DFT results

We ran r2SCAN meta-GGA on SnSi2O6 (C2, no. 5) and found that its volume is 14.0 Å³ per atom.
We ran DFT-LDA on Ge2Bi2STe4 (Cm) and found that its formation energy is -0.11 eV per atom.
When a two-dimensional (2D) nanosheet of ordered SnS0.5Se0.5 (on the lattice of Ge2SSe) is calculated with PBE0@PBE, the calculated band gap is 2.17 eV.
We ran DFT (PBEsol) on ZrGe3O8 (C222, no. 21) (-3% biaxial strain in the (100) plane) and found that its lattice constant a is 5.513 Å, its lattice constant b is 9.305 Å, its lattice constant c is 5.201 Å, its density is 5.442 g/cm³, its mean distance to the nearest neighbour is 1.900 Å and its shortest distance from Zr to its first shell of neighbours is 2.030 Å.